compound & case & theory & remark & result \\
\hline
TS of the HfF$_{3}$ + HF abstraction channel in the gas-phase reaction of H atoms with HfF$_{4}$ & S = 1/2 pathway & ωB97X-D3(BJ) & - & breaking hafnium–fluorine bond distance 2.22 angstrom; Mayer bond order of the breaking Hf–F bond 0.38; r_H–F (forming bond) 1.10 angstrom; Mayer bond order of the forming H-F bond 0.51 \\
gaseous HfF2Cl2⁻ & doublet, anion of: dichlorodifluorohafnium & ωB97X-D3(BJ) & - & Hf(center)–F(ligand) distance 1.956 angstrom; Hf(center)–Cl(ligand) distance 2.454 angstrom; Cl–Hf–Cl interatomic angle 94 deg; smallest angle subtended at hafnium by its chlorine and fluorine neighbours 94 deg; largest Cl–Hf–F bond angle 148 deg; F–Hf–F interatomic angle 95 deg \\
gaseous HfF2 & - & PBE0-D3(BJ) & - & Hf-F bond distance, center to ligand 1.872 angstrom; central Hf atomic charge from intrinsic atomic orbitals 0.95 e; net Bader charge on the Hf center 1.47 e \\
gaseous HfF4(PMe3) & name: tetrafluoro(trimethylphosphine)hafnium & ωB97X-D3(BJ) & - & Hf(center)–F(ligand) distance 1.930 angstrom; Hf–P separation 2.778 angstrom; smallest angle subtended at hafnium by two bonded fluorine atoms 99 deg; max. bond angle F-Hf-F 118 deg; smallest angle subtended at hafnium by its fluorine and phosphorus neighbours 80 deg; largest F–Hf–P bond angle 179 deg \\
gaseous HfF2(NH2)⁺ & singlet, cation of: amidodifluorohafnium & ωB97X-D3(BJ) & - & Hf(center)–F(ligand) distance 1.865 angstrom; Hf–N separation 1.957 angstrom; F–Hf–F interatomic angle 118 deg; angle between the Hf–F and Hf–N bonds 110 deg \\
entrance-channel complex of the gas-phase HfF$_{4}$ + CH$_{3}$OH → Hf(CH$_{3}$O)F$_{3}$ + HF protolysis & 2S+1 = 1 & ωB97X-D3(BJ) & - & Hf–F distance (bond broken in the reaction) 1.93 angstrom; Mayer bond order (MBO) of the Hf–F bond cleaved during the reaction 0.90; H–O distance (bond broken in the reaction) 0.97 angstrom; Mayer bond order (MBO) of the H–O bond cleaved during the reaction 0.95; Hf–O distance (bond formed in the reaction) 2.32 angstrom; MBO(Hf–O) for the bond formed during the reaction 0.30 \\
gaseous HfF(NMe2)3⁻ & doublet, anion of: tris(dimethylamido)fluorohafnium & ωB97X-D3(BJ) & the ion is at best metastable & Hf–F separation 2.010 angstrom; minimum center–ligand bond length r(Hf–N) 2.097 angstrom; max. central atom-ligand distance d(Hf-N) 2.134 angstrom; smallest angle subtended at hafnium by its fluorine and nitrogen neighbours 93 deg; largest F–Hf–N bond angle 168 deg; smallest angle subtended at hafnium by two bonded nitrogen atoms 93 deg \\
gaseous HfF2(OH)⁺ & singlet, cation of: difluoro(hydroxo)hafnium & ωB97X-D3(BJ) & - & Hf(center)–F(ligand) distance 1.860 angstrom; Hf–O separation 1.851 angstrom; F–Hf–F interatomic angle 111 deg; angle between the Hf–F and Hf–O bonds 111 deg \\